First-principles data

Calculations on FeCoPt2 [Pmmm] with EAM (force field) yield a bulk modulus of 224 GPa.

Calculations on orthorhombic WRu3O8 [Cmmm] with MACE-MPA-0 (machine-learned potential) yield a bulk modulus of 217 GPa.